DFT results

1. Pt5Rh, (100) surface slab, roughly 10 Å in thickness, outermost Pt sites occupied by Ni: r²SCAN (remark: doubtful) E_vac − EF 4.61 eV